Relaxed structures from a DFT study of S on C's site at the C core of the Frank partial of vacancy type in SiC (P63mc)

They can include metastable forms and reference structures, such as a clean host or a free molecule. Learned potentials proposed many of the starting structures, and made any amorphous part.

The defect in the dipole's cell (C359SSi360, charge +2), relaxed in r2SCAN:
720
Lattice="15.9459 -19.0004 0.0069 16.0182 19.0004 0.1043 0 0 12.3107" pbc="T T T"
C 15.938 -9.073 0.033
C 14.206 -6.494 0.041
C 10.747 -3.74 0.033
Si 21.261 -10.874 0.052
C 21.254 -8.991 0.057
Si 19.475 -8.429 0.052
Si 24.799 -8.039 0.066
C 19.486 -6.544 0.07
Si 15.993 -5.933 0.062
Si 21.241 -5.862 0.075
C 16.044 -4.062 0.093
C 21.259 -3.998 0.093
Si 12.592 -3.359 0.079
Si 17.809 -3.438 0.103
C 17.889 -1.566 0.141
Si 16.155 -0.939 0.145
Si 21.365 -0.913 0.147
C 8.977 2.852 0.12
C 14.291 3.404 0.147
C 19.489 3.422 0.149
Si 10.743 3.753 0.139
Si 21.245 3.989 0.144
Si 16.034 4.056 0.142
C 10.683 5.601 0.11
Si 7.109 5.752 0.072
C 16.007 5.928 0.118
C 21.271 5.851 0.105
Si 12.459 6.376 0.112
Si 17.769 6.57 0.112
C 7.124 7.654 0.068
C 12.466 8.251 0.094
C 17.766 8.464 0.091
Si 10.659 8.682 0.086
Si 15.99 9.078 0.09
C 10.663 10.561 0.067
C 12.762 -1.535 0.154
Si 11.084 -0.896 0.189
C 11.115 0.899 0.236
C 16.135 0.926 0.177
Si 14.405 1.546 0.182
Si 19.542 1.551 0.213
C 21.277 0.916 0.298
Si 9.336 1.05 0.311
C 25.256 0.462 1.349
C 8.049 -3.417 1.389
C 16.767 -16.746 1.495
C 18.605 -14.188 1.542
C 13.225 -14.037 1.511
Si 15.021 -13.484 1.528
C 9.728 -11.103 1.519
Si 13.283 -10.826 1.54
C 7.948 -8.396 1.499
Si 11.522 -8.162 1.535
C 11.534 -6.28 1.547
C 6.174 -5.688 1.485
Si 7.998 -5.312 1.461
C 2.636 -2.891 1.466
Si 4.46 -2.293 1.468
Si 24.232 -1.103 1.54
C 4.459 -0.339 1.497
Si 0.761 0.332 1.455
Si 27.178 0.532 1.487
Si 2.638 2.896 1.508
Si 20.386 -13.49 1.564
C 15.038 -11.568 1.551
C 20.394 -11.572 1.581
Si 18.6 -10.984 1.571
C 18.599 -9.09 1.585
C 13.27 -8.935 1.554
C 23.925 -8.746 1.604
Si 16.831 -8.454 1.578
Si 22.12 -8.3 1.6
C 16.85 -6.567 1.599
C 22.122 -6.435 1.611
Si 18.617 -5.935 1.611
Si 13.356 -5.846 1.583
Si 23.869 -5.709 1.602
C 18.655 -4.063 1.637
C 13.418 -3.995 1.623
C 23.848 -3.89 1.599
Si 15.205 -3.425 1.638
Si 20.406 -3.403 1.639
Si 9.879 -3.077 1.571
Si 25.501 -2.976 1.595
C 29.109 -2.933 1.574
C 30.879 -0.303 1.554
C 6.31 2.373 1.577
C 27.357 2.521 1.572
Si 29.175 3.028 1.589
Si 8.023 3.323 1.647
Si 23.872 3.799 1.579
C 8.02 5.218 1.624
C 23.928 5.646 1.591
Si 25.748 5.999 1.606
Si 9.772 6.101 1.643
Si 20.412 6.506 1.643
C 9.794 7.979 1.627
Si 7.98 8.38 1.608
C 15.121 8.421 1.633
C 20.415 8.39 1.623
Si 23.992 8.711 1.609
Si 13.328 8.941 1.629
Si 18.653 9.075 1.627
C 13.319 10.84 1.609
C 18.641 10.977 1.612
Si 11.511 11.298 1.604
Si 22.201 11.394 1.607
Si 16.857 11.633 1.608
C 11.497 13.213 1.592
C 16.844 13.56 1.592
Si 13.216 14.088 1.586
Si 18.638 14.176 1.59
Si 14.965 16.757 1.567
C 15.304 -1.56 1.685
C 20.5 -1.543 1.68
C 10.053 -1.242 1.729
Si 13.588 -0.927 1.705
Si 18.744 -0.937 1.686
C 13.583 0.916 1.734
C 18.701 0.927 1.742
Si 16.967 1.561 1.717
C 11.673 3.311 1.69
C 16.894 3.437 1.684
C 22.088 3.36 1.687
Si 13.413 3.989 1.683
Si 18.641 4.055 1.684
C 13.367 5.837 1.655
C 18.637 5.931 1.655
Si 15.124 6.536 1.653
C 8.87 -0.232 1.808
Si 11.854 1.502 1.77
Si 22.167 1.515 1.876
Si 6.125 0.485 2.012
C 7.566 -0.69 2.148
Si 24.475 1.275 2.834
Si 7.231 -2.573 2.856
C 14.027 -16.69 3.021
Si 15.852 -16.09 3.038
Si 8.856 -7.876 3.042
C 8.85 -5.978 3.02
Si 5.322 -4.949 3.021
C 5.375 -2.968 2.989
C 1.654 -0.318 3.001
C 28.051 -0.27 3.05
Si 3.451 0.32 3.019
C 15.902 -14.167 3.064
Si 17.696 -13.541 3.083
Si 12.374 -13.299 3.053
C 17.712 -11.627 3.105
C 12.381 -11.386 3.075
Si 15.937 -10.965 3.095
Si 21.258 -10.871 3.13
Si 10.636 -10.579 3.062
C 15.937 -9.072 3.111
C 21.253 -8.989 3.134
C 10.606 -8.687 3.069
Si 14.183 -8.371 3.1
Si 19.474 -8.427 3.13
Si 24.799 -8.038 3.144
C 14.206 -6.494 3.121
C 19.486 -6.543 3.148
C 24.802 -6.17 3.14
Si 15.992 -5.932 3.141
Si 10.681 -5.6 3.088
Si 26.522 -5.268 3.137
C 10.731 -3.733 3.127
Si 22.997 -3.315 3.137
C 26.495 -3.34 3.131
Si 28.154 -2.334 3.107
C 23.161 -1.419 3.11
Si 29.941 0.358 3.09
C 3.55 2.262 3.052
Si 5.342 3.021 3.102
C 24.692 3.093 3.097
Si 26.536 3.324 3.119
C 5.35 4.933 3.111
C 26.595 5.246 3.142
Si 23.07 6.326 3.141
C 7.122 7.663 3.146
C 23.074 8.201 3.147
C 10.663 10.561 3.145
C 21.304 10.843 3.148
C 15.973 10.982 3.149
Si 14.173 11.551 3.145
Si 19.54 11.586 3.146
C 14.146 13.493 3.128
C 19.537 13.517 3.129
Si 15.924 14.187 3.127
C 15.895 16.117 3.109
Si 17.707 16.753 3.107
Si 21.241 -5.862 3.152
C 16.044 -4.062 3.173
C 21.26 -3.998 3.17
Si 12.575 -3.355 3.164
Si 17.808 -3.438 3.182
C 17.888 -1.565 3.22
C 12.716 -1.526 3.24
Si 16.153 -0.938 3.227
Si 21.367 -0.913 3.225
C 8.956 2.842 3.197
C 14.292 3.405 3.224
C 19.49 3.422 3.227
Si 10.728 3.744 3.217
Si 21.246 3.99 3.221
Si 16.034 4.056 3.219
C 10.677 5.597 3.188
Si 7.105 5.767 3.152
C 16.006 5.928 3.195
C 21.272 5.851 3.184
Si 12.455 6.374 3.19
Si 17.768 6.571 3.19
C 12.465 8.25 3.171
C 17.766 8.464 3.169
Si 10.658 8.683 3.163
Si 21.319 8.949 3.159
Si 15.989 9.078 3.168
Si 11.014 -0.902 3.283
C 11.013 0.89 3.304
C 16.133 0.928 3.256
Si 14.402 1.547 3.263
Si 19.545 1.552 3.291
C 21.279 0.916 3.376
Si 9.201 1.009 3.426
Si 6.058 0.456 4.408
C 25.256 0.462 4.427
Si 7.98 -5.246 4.531
C 8.015 -3.328 4.455
C 2.618 -2.896 4.538
Si 4.433 -2.283 4.534
Si 0.734 0.332 4.546
C 16.754 -16.745 4.578
C 18.598 -14.18 4.624
C 13.225 -14.037 4.589
Si 15.02 -13.483 4.606
C 15.038 -11.567 4.629
C 9.728 -11.102 4.598
Si 13.283 -10.825 4.618
C 13.269 -8.934 4.632
C 7.945 -8.394 4.579
Si 11.521 -8.159 4.615
C 11.532 -6.276 4.628
C 6.172 -5.673 4.561
Si 24.232 -1.104 4.618
C 4.333 -0.336 4.555
C 30.863 -0.305 4.639
Si 27.177 0.532 4.566
C 6.266 2.412 4.645
C 27.357 2.521 4.65
Si 2.622 2.903 4.593
Si 14.958 16.755 4.646
Si 20.376 -13.472 4.656
C 20.39 -11.561 4.667
Si 18.597 -10.979 4.651
C 18.597 -9.086 4.663
C 23.925 -8.745 4.682
Si 16.83 -8.453 4.656
Si 22.119 -8.299 4.678
C 16.851 -6.566 4.677
C 22.122 -6.434 4.689
Si 18.617 -5.934 4.689
Si 13.353 -5.842 4.661
Si 23.869 -5.709 4.68
C 18.657 -4.063 4.714
C 13.413 -3.991 4.701
C 23.849 -3.89 4.676
Si 15.2 -3.423 4.715
Si 20.407 -3.403 4.717
Si 9.835 -3.031 4.662
Si 25.501 -2.976 4.673
C 29.105 -2.935 4.652
Si 29.174 3.028 4.668
Si 8.004 3.326 4.724
Si 23.873 3.799 4.657
C 8.015 5.223 4.699
C 23.928 5.646 4.668
C 13.365 5.835 4.732
C 18.637 5.932 4.732
Si 25.749 6 4.684
Si 9.77 6.101 4.721
Si 15.123 6.535 4.73
Si 20.412 6.507 4.72
C 9.794 7.98 4.704
Si 7.979 8.382 4.687
C 15.12 8.421 4.71
C 20.414 8.391 4.701
Si 23.991 8.714 4.688
Si 13.327 8.941 4.707
Si 18.653 9.077 4.703
C 13.318 10.839 4.687
C 18.642 10.98 4.687
Si 11.51 11.298 4.682
Si 22.204 11.407 4.683
Si 16.856 11.633 4.685
C 11.496 13.212 4.67
C 16.841 13.557 4.667
Si 13.214 14.086 4.664
Si 18.634 14.176 4.664
C 15.291 -1.557 4.76
C 20.501 -1.543 4.757
C 9.947 -1.192 4.834
Si 13.569 -0.924 4.778
Si 18.746 -0.937 4.762
C 13.557 0.919 4.797
C 18.702 0.928 4.818
Si 11.815 1.494 4.838
Si 16.969 1.562 4.793
C 11.669 3.307 4.76
C 16.895 3.438 4.761
C 22.088 3.36 4.765
Si 13.408 3.986 4.757
Si 18.642 4.056 4.761
C 8.735 -0.071 5.016
Si 22.168 1.515 4.954
C 7.25 -0.528 5.51
Si 7.166 -2.492 5.924
Si 24.475 1.275 5.912
C 14.023 -16.69 6.101
Si 15.846 -16.089 6.119
C 15.899 -14.166 6.144
Si 12.374 -13.298 6.131
Si 10.634 -10.576 6.139
C 10.602 -8.682 6.146
Si 8.851 -7.86 6.115
C 8.841 -5.954 6.087
Si 5.313 -4.946 6.092
C 5.342 -2.988 6.056
C 1.654 -0.316 6.085
C 28.047 -0.271 6.131
Si 3.461 0.327 6.083
C 3.541 2.263 6.129
Si 17.692 -13.539 6.164
C 17.71 -11.625 6.185
C 12.38 -11.385 6.153
Si 15.936 -10.964 6.174
Si 21.257 -10.867 6.212
C 15.937 -9.072 6.188
C 21.253 -8.987 6.214
Si 14.183 -8.37 6.177
Si 19.474 -8.427 6.208
Si 24.799 -8.038 6.222
C 14.207 -6.493 6.197
C 19.486 -6.542 6.226
C 24.802 -6.169 6.219
Si 15.993 -5.932 6.217
Si 21.241 -5.862 6.23
Si 10.673 -5.583 6.16
Si 26.522 -5.269 6.216
C 16.044 -4.062 6.248
C 21.26 -3.998 6.248
C 10.72 -3.714 6.2
Si 12.566 -3.345 6.239
Si 22.998 -3.315 6.214
C 26.494 -3.34 6.21
Si 28.152 -2.335 6.187
C 23.162 -1.419 6.188
Si 29.933 0.357 6.173
Si 5.34 2.993 6.167
C 24.692 3.093 6.176
Si 26.536 3.324 6.198
C 5.349 4.923 6.192
C 26.595 5.246 6.22
Si 7.102 5.764 6.231
Si 23.07 6.326 6.218
C 7.121 7.662 6.225
C 23.073 8.201 6.224
C 12.466 8.25 6.249
C 17.766 8.465 6.246
Si 10.659 8.683 6.241
Si 21.319 8.953 6.234
Si 15.989 9.078 6.245
C 10.663 10.561 6.223
C 21.304 10.848 6.223
C 15.973 10.982 6.227
Si 14.173 11.551 6.222
Si 19.538 11.586 6.222
C 14.146 13.492 6.206
C 19.531 13.513 6.205
Si 15.924 14.187 6.203
C 15.893 16.117 6.188
Si 17.705 16.755 6.185
Si 17.809 -3.438 6.257
C 17.887 -1.565 6.294
C 12.698 -1.517 6.314
Si 16.152 -0.937 6.297
Si 21.367 -0.913 6.302
C 16.129 0.929 6.325
Si 14.396 1.549 6.328
C 8.971 2.861 6.266
C 14.291 3.406 6.297
C 19.49 3.422 6.304
Si 10.728 3.746 6.29
Si 21.246 3.99 6.299
Si 16.033 4.057 6.295
C 10.682 5.599 6.263
C 16.007 5.929 6.272
C 21.271 5.851 6.261
Si 12.456 6.375 6.267
Si 17.768 6.571 6.267
Si 10.988 -0.882 6.352
C 11.03 0.907 6.399
Si 19.545 1.552 6.367
C 21.279 0.916 6.453
Si 9.212 1.02 6.474
Si 6.291 0.277 7.339
C 8.003 -3.305 7.526
C 4.453 -0.339 7.55
C 25.255 0.463 7.506
C 6.171 -5.671 7.635
Si 7.976 -5.229 7.6
C 2.623 -2.895 7.616
Si 4.443 -2.297 7.589
Si 0.74 0.332 7.621
Si 27.176 0.532 7.646
C 16.754 -16.745 7.657
C 18.597 -14.181 7.703
C 13.224 -14.036 7.668
Si 15.019 -13.483 7.685
Si 20.378 -13.478 7.729
C 15.037 -11.567 7.707
C 20.391 -11.565 7.746
C 9.727 -11.102 7.674
Si 18.597 -10.981 7.73
Si 13.282 -10.825 7.696
C 18.598 -9.088 7.742
C 13.268 -8.933 7.708
Si 16.831 -8.453 7.734
C 7.945 -8.393 7.651
Si 11.52 -8.157 7.688
C 11.532 -6.273 7.697
Si 13.354 -5.841 7.734
Si 9.828 -3.02 7.736
C 29.106 -2.935 7.731
Si 24.232 -1.103 7.696
C 30.866 -0.305 7.719
C 6.317 2.319 7.658
C 27.356 2.521 7.729
Si 2.622 2.903 7.663
Si 29.173 3.028 7.748
Si 23.872 3.799 7.735
C 23.928 5.646 7.746
C 11.496 13.212 7.748
C 16.842 13.558 7.745
Si 13.215 14.087 7.742
Si 18.636 14.174 7.74
Si 14.96 16.755 7.725
C 23.925 -8.746 7.761
Si 22.12 -8.299 7.757
C 16.852 -6.566 7.753
C 22.122 -6.434 7.767
Si 18.618 -5.935 7.766
Si 23.869 -5.709 7.759
C 18.657 -4.063 7.791
C 13.415 -3.991 7.77
C 23.849 -3.889 7.755
Si 15.202 -3.423 7.789
Si 20.406 -3.403 7.794
Si 25.501 -2.976 7.751
C 15.298 -1.558 7.83
C 20.501 -1.543 7.833
Si 13.579 -0.921 7.842
Si 18.746 -0.937 7.838
Si 8.024 3.318 7.78
C 11.677 3.316 7.835
C 16.894 3.438 7.837
C 22.088 3.36 7.843
Si 13.414 3.99 7.832
Si 18.641 4.056 7.838
C 8.019 5.219 7.776
C 13.369 5.839 7.809
C 18.637 5.932 7.809
Si 25.748 6 7.761
Si 9.773 6.1 7.796
Si 15.125 6.537 7.807
Si 20.412 6.507 7.797
C 9.794 7.979 7.782
Si 7.98 8.38 7.765
C 15.121 8.422 7.788
C 20.414 8.391 7.777
Si 23.991 8.715 7.762
Si 13.328 8.941 7.784
Si 18.653 9.076 7.78
C 13.319 10.84 7.765
C 18.641 10.978 7.764
Si 11.51 11.298 7.759
Si 22.204 11.41 7.758
Si 16.856 11.633 7.762
C 9.96 -1.186 7.927
C 13.58 0.921 7.872
C 18.701 0.928 7.893
Si 11.849 1.505 7.902
Si 16.967 1.562 7.866
Si 22.167 1.515 8.032
C 8.766 -0.072 8.122
C 7.287 -0.543 8.663
Si 7.18 -2.518 9.02
Si 24.473 1.276 8.991
C 8.85 -5.969 9.149
C 5.352 -2.995 9.133
C 1.695 -0.318 9.144
Si 3.514 0.325 9.111
C 14.027 -16.69 9.181
Si 15.852 -16.09 9.198
C 15.901 -14.167 9.223
Si 17.695 -13.543 9.242
Si 12.374 -13.298 9.209
C 12.38 -11.385 9.23
Si 10.635 -10.578 9.216
C 10.604 -8.685 9.221
Si 8.855 -7.87 9.185
Si 10.68 -5.59 9.231
Si 5.316 -4.955 9.167
C 28.051 -0.27 9.21
C 3.561 2.254 9.19
Si 5.362 2.96 9.195
C 17.711 -11.629 9.263
Si 15.937 -10.965 9.251
Si 21.26 -10.872 9.289
C 15.938 -9.072 9.266
C 21.254 -8.99 9.292
Si 14.183 -8.371 9.253
Si 19.475 -8.428 9.286
Si 24.799 -8.039 9.3
C 14.207 -6.493 9.271
C 19.486 -6.543 9.303
C 24.803 -6.17 9.297
Si 15.993 -5.932 9.293
Si 21.241 -5.862 9.308
Si 26.523 -5.268 9.294
C 16.045 -4.062 9.323
C 21.26 -3.998 9.326
C 10.731 -3.721 9.268
Si 12.578 -3.351 9.31
Si 17.81 -3.438 9.334
Si 22.997 -3.315 9.292
C 26.496 -3.339 9.288
Si 28.155 -2.334 9.265
C 23.16 -1.419 9.266
Si 29.942 0.358 9.253
C 8.988 2.863 9.342
C 24.691 3.094 9.253
Si 26.535 3.324 9.276
C 5.365 4.895 9.252
C 26.595 5.246 9.297
C 10.685 5.602 9.341
Si 7.109 5.756 9.304
C 16.007 5.929 9.35
C 21.271 5.851 9.338
Si 23.07 6.325 9.295
Si 12.459 6.377 9.344
Si 17.769 6.571 9.344
C 7.123 7.656 9.302
C 23.073 8.201 9.3
C 12.467 8.251 9.327
C 17.766 8.464 9.323
Si 10.659 8.682 9.318
Si 21.319 8.951 9.31
Si 15.99 9.078 9.323
C 10.663 10.561 9.301
C 21.304 10.846 9.299
C 15.974 10.982 9.305
Si 14.173 11.552 9.3
Si 19.538 11.584 9.299
C 14.148 13.494 9.283
C 19.533 13.511 9.283
Si 15.926 14.188 9.281
C 15.902 16.12 9.266
Si 17.718 16.754 9.259
C 17.89 -1.566 9.37
C 12.736 -1.525 9.382
Si 11.045 -0.884 9.407
Si 16.156 -0.938 9.372
Si 21.366 -0.913 9.38
C 16.137 0.927 9.403
Si 14.408 1.548 9.404
Si 19.542 1.551 9.445
C 14.293 3.406 9.376
C 19.489 3.422 9.382
Si 10.744 3.752 9.367
Si 21.245 3.989 9.376
Si 16.034 4.057 9.373
C 11.086 0.907 9.466
C 21.276 0.916 9.531
Si 9.291 1.046 9.512
Si 6.221 0.385 10.277
C 8.039 -3.376 10.6
C 4.478 -0.339 10.619
C 25.255 0.463 10.583
C 16.772 -16.747 10.733
C 13.224 -14.036 10.745
C 7.948 -8.396 10.728
C 6.176 -5.683 10.713
Si 7.998 -5.288 10.669
C 2.636 -2.893 10.696
Si 4.459 -2.308 10.661
Si 0.779 0.332 10.697
Si 27.177 0.532 10.722
C 6.323 2.318 10.727
Si 2.643 2.892 10.74
C 18.607 -14.192 10.778
Si 15.019 -13.484 10.762
Si 20.391 -13.503 10.804
C 15.038 -11.568 10.784
C 20.397 -11.581 10.82
C 9.728 -11.102 10.752
Si 18.602 -10.988 10.806
Si 13.283 -10.826 10.773
C 18.6 -9.092 10.819
C 13.27 -8.934 10.785
C 23.925 -8.747 10.838
Si 16.832 -8.455 10.811
Si 22.12 -8.3 10.834
Si 11.522 -8.162 10.764
C 16.851 -6.567 10.831
C 22.122 -6.435 10.845
C 11.536 -6.279 10.772
Si 18.617 -5.935 10.844
Si 13.357 -5.845 10.81
Si 23.869 -5.708 10.836
C 13.421 -3.995 10.846
C 23.848 -3.889 10.832
Si 9.867 -3.047 10.809
Si 25.5 -2.976 10.829
C 29.111 -2.932 10.808
Si 24.231 -1.103 10.774
C 30.889 -0.303 10.795
C 27.356 2.521 10.806
Si 29.174 3.029 10.824
Si 23.872 3.799 10.812
C 23.927 5.646 10.823
Si 25.748 5.999 10.839
Si 7.98 8.378 10.842
Si 23.992 8.712 10.839
C 13.32 10.84 10.843
C 18.641 10.976 10.841
Si 11.511 11.299 10.837
Si 22.204 11.398 10.835
Si 16.856 11.633 10.84
C 11.498 13.213 10.826
C 16.844 13.559 10.823
Si 13.217 14.088 10.819
Si 18.637 14.173 10.816
Si 14.969 16.758 10.803
C 18.656 -4.063 10.869
Si 15.207 -3.424 10.866
Si 20.406 -3.403 10.872
C 15.311 -1.561 10.908
C 20.5 -1.543 10.912
Si 13.596 -0.925 10.92
Si 18.744 -0.937 10.917
Si 16.966 1.561 10.947
Si 8.036 3.314 10.856
C 11.68 3.315 10.918
C 16.893 3.437 10.916
C 22.087 3.36 10.92
Si 13.417 3.991 10.913
Si 18.64 4.055 10.916
C 8.021 5.212 10.854
C 13.369 5.839 10.888
C 18.637 5.931 10.887
Si 9.775 6.099 10.874
Si 15.126 6.537 10.885
Si 20.412 6.506 10.875
C 9.795 7.978 10.86
C 15.122 8.422 10.866
C 20.415 8.39 10.854
Si 13.329 8.942 10.862
Si 18.653 9.074 10.858
C 10.061 -1.209 10.981
C 13.597 0.918 10.952
C 18.7 0.927 10.973
Si 11.874 1.506 10.983
C 8.975 -0.09 11.134
Si 22.166 1.515 11.109
S 7.365 -0.622 11.746
Si 7.189 -2.836 12.137
Si 24.474 1.276 12.068
C 8.856 -5.984 12.237
C 5.344 -3.018 12.223
C 1.732 -0.316 12.231
Si 3.579 0.331 12.232
C 14.03 -16.689 12.254
Si 15.856 -16.09 12.271
C 15.903 -14.168 12.297
Si 17.698 -13.545 12.316
Si 12.374 -13.299 12.286
C 17.712 -11.63 12.338
C 12.381 -11.386 12.308
Si 15.937 -10.966 12.328
Si 10.637 -10.58 12.294
C 10.608 -8.689 12.299
Si 14.183 -8.371 12.332
Si 8.858 -7.881 12.267
Si 10.687 -5.606 12.31
Si 5.3 -4.997 12.252
Si 28.156 -2.333 12.341
C 23.16 -1.419 12.344
C 28.053 -0.269 12.283
Si 29.946 0.358 12.323
C 3.579 2.249 12.278
Si 5.381 2.922 12.309
C 24.691 3.094 12.331
C 5.373 4.877 12.335
C 15.909 16.123 12.344
Si 17.73 16.758 12.341
C 24.803 -6.17 12.374
Si 26.523 -5.268 12.371
Si 22.996 -3.315 12.37
C 26.496 -3.339 12.364
Si 26.535 3.324 12.353
C 26.595 5.246 12.375
Si 23.07 6.325 12.373
C 23.074 8.201 12.378
Si 21.319 8.948 12.389
C 21.303 10.842 12.378
C 15.975 10.983 12.383
Si 14.174 11.553 12.378
Si 19.533 11.575 12.378
C 14.15 13.495 12.361
C 19.522 13.501 12.361
Si 15.929 14.19 12.36
